DFT results

- Ge-I, mercury on a lattice site (Hg(Ge)), at the measured lattice, charge 0, spin 1, about C3v symmetry, nucleus: Ge with 3 Ge at 2.43 Å and 1 Hg at 2.50 Å, 2.5 Å from the atom with the most spin: r2SCAN on HSE06 geometries (remark: the ground state is unsure; probably depends on the cell's size; sensitive to the k-mesh; rough, as it's sensitive to the k-mesh; the isotropic part lacks core polarization) isotropic hyperfine coupling A_iso of the ⁷³Ge nucleus 4.33 MHz, anisotropic ⁷³Ge hyperfine coupling constant b (A∥ = a + 2b) 0.27 MHz